DFT results

## Al2 Cs2 S1 Se3 (Pm)
hybrid DFT (HSE06) results
remark: doubtful: it includes the strain energy of another functional's geometry
enthalpy of mixing ΔH$_{mix}$ from the Ama2 end members CsAlS$_{2}$ and CsAlSe$_{2}$: -2.310 meV per atom